Simulation summary

Formula	Symmetry	System	Theory	Remark	Result
metal-ferroelectric-metal stack of (111)-oriented Pca2_1 Hf0.5Zr0.5O2 and Pt(111) electrodes at zero bias	-	6 cation planes thick, ordered alloy, fcc Pt strained to fit the film, abrupt single-domain model, polarization counted from cubic fluorite, with W in place of all the outermost cations and 1 O added for each outermost cation at its top interface, polarized toward the top interface, at the interface that the polarization points toward	r²SCAN+rVV10	not checked against measurements; an electrode reconstructed; the film became distorted at an interface; the film reconstructed here	interlayer spacing between the last cation layer of the film and the first electrode layer 3.69 Å; rumpling of the electrode's first atomic plane 0.11 Å; areal charge density σ of the nearer electrode half from Bader analysis 2.30 e/nm²; average Bader charge of the film's outermost O atoms -0.90 e; maximum height of the film's O atoms above its outermost cation plane 1.74 Å
Ga2O3 in the amorphous phase	-	O atom (bonded to 4 Ga at 1.96 to 2.06 Å), defect-free, quenched sample 6	r²SCAN with semicore states	such values missed their lab check; a learned potential made the glass	¹⁷O quadrupole coupling constant (C_Q) -1.84 MHz
AlAs	-	vacancy on the arsenic sublattice (VAs), net spin 1 μB at charge +2 and 0 μB at charge +1	r2SCAN meta-GGA	one charge is never the lowest (negative U); such energies were too low in their lab check	vertical PL energy, conduction band electron captured by the defect at q = +2 1.19 eV; optical ionization energy (vertical) for hole detrapping from charge +2 0.62 eV
AlN(0001) under H coverage	-	reaction H* + H* → H2(g) (recombinative desorption) at two neighbouring top atoms (Al-H and Al-H), H on three top atoms in four, 1.00 nm² cell	r²SCAN+rVV10	-	Δμ⊥ per cell after the step vs. the surface before it (positive outward, any gas product removed) 0.17 e Å
cubic GaP	#216	oxygen on the phosphorus sublattice at the P-core Lomer dislocation, Burgers vector 1/2⟨110⟩, line along ⟨110⟩, glide plane (001), core structure: 5/7 ring, one defect per 15.4 Å of line	r2SCAN meta-GGA	not checked against measurements; the crystal between the cell's cores is strongly sheared	Fermi level above the bulk VBM at which the defect in the bulk changes between charge states +1 and 0 1.05 eV; Fermi level above the bulk VBM at which the defect in the bulk changes between charge states 0 and -1 1.20 eV
gas-phase dissociative ionization e⁻ + TeMe(NHtBu) → TeMe + NHtBu⁺ (rearranged) + 2 e⁻	-	-	PBE0-D3(BJ)//ωB97X-D3(BJ)	not checked against measurements	Eth (thermochemical, 0 K) 6.91 eV
reaction of the OH⁻ anion with Zr(OH)3–OZr(OH)3 (model compound for ZrO2) that cleaves the Zr–O linkage in water	-	2 further explicit waters, etchant at 1 mol/L, hydrolysis	ωB97M-V/SMD//B3LYP-D4	this method missed its lab check; includes the metal's uptake of water; the metal may hold too few waters; forms with a further bridge, which can be much lower, were left out	electronic complexation energy (reactant complex minus separated reactants) -174.0 kJ/mol; electronic energy of the Zr–O bond-breaking TS with respect to the isolated reactants -133.0 kJ/mol; relative electronic energy of the product complex (separated reactants set to zero) -132.0 kJ/mol
H loss from SiH3CH3* to give SiH2CH3* and H* on the Si-terminated (112) facet of tetragonal-phase WSi2 already carrying 18.5 W adatoms per nm²	-	1.24 nm² cell	RPBE//rev-vdW-DF2	the barrier may be far too high, as the path may not begin at the reactant's lowest pose; the layer is metastable; the barrier may be far too high, as the top wasn't joined to the reactant; no saddle, as the path falls straight to the products	maximum energy along the proposed reaction path, relative to the gas-phase reactant -1.69 eV